Calculated properties

Crystal & Symmetry & Case & Functional & Result \\
\hline
Cs2Rb2HgBi2 & R-3m & - & GGA-PBEsol & calculated widest gap near the Fermi level 0.392 eV; calculated gap between filled and empty levels 0.392 eV \\
Nb$_{7}$Fe$_{6}$ & R-3m, No. 166 & (10-11) face, 4.2 Å film & r²SCAN & density of states within about 0.2 eV of the Fermi level 1.089 states/eV per atom; spin polarisation near the Fermi level -12.76 %; largest spin moment on one atom 2.962 μB \\